Calculated properties

AgPaS3 (Pmc21); r2SCAN; electronic density of states N(EF) with SO coupling: 0.05 per eV per atom
La3Ni2P2N3 (I4/mmm); r2SCAN (remark: metallic, and in good metals electrons carry most of the heat); Pugh's ratio B/G: 1.81; longitudinal wave velocity: 6.20 km/s; shear wave velocity: 3.49 km/s; Debye sound velocity vD: 3.89 km/s; Debye temperature θD: 464 K; glass limit of κ_lat: 1.2 W/(m K)